Calculations on a substitutional Nb impurity at the W site (site 2 of 2) in MoTiW2Se8 (space group Cm) (1 of 4 replaced) with r²SCAN+D3(BJ) yield a unit cell dimension a of 26.32 Å, a cell length b of 3.353 Å, a length of lattice vector c of 5.852 Å, a mean dopant-site bond length (CN = 6) of 2.570 Å and a relative change in mean atomic volume of 0.949 %.
With N12-SX, we obtain for Bi2S2Se (space group R-3m) a computed minimum direct band gap of 1.651 eV.
Calculations on the (001) face of BiPtSe (space group P213) (6.4 Å thick) with r²SCAN yield a surface energy γ of 0.5 J m⁻².
Calculations on Pt4AuCu (space group P4/mmm) with HSE06 (remark: doubtful: it includes the strain energy of another functional's geometry) yield a formation energy of 0.0 eV per atom.
Calculations on a neutral S interstitial in Mg2STe (space group R3m) (64-atom cell) with HSE06 yield a computed widest band gap in the vicinity of the Fermi level of 2.404 eV and a computed electronic gap between occupied and empty levels of 2.404 eV.
Calculations on Sr substituting for Ba (10-fold site) in Ba2GeBi2 (space group C2/m) (1 in 12) with GGA-PBEsol yield an energy of substitution of 0.4 eV.
With GGA-PBEsol, we obtain for a substitutional Au impurity at the Zn site (site 4 of 4) in Zn4STe3 (space group P3m1) (1 of 16 replaced) (remark: doubtful: the moment doesn't fit the electron count, so bands are partly filled on this k-mesh) a net spin magnetization integrated over the cell of 0.525 μB and a largest single-site spin moment (m_max) of 0.075 μB.
With r²SCAN, we obtain for a neutral Ti-site vacancy (site 2 of 5) in Mo3Ti5N4 (space group Pmm2) (supercell size: 24 atoms) a D(E) averaged from about 0.4 eV below to about 0.4 eV above EF of 0.586 states/eV per atom.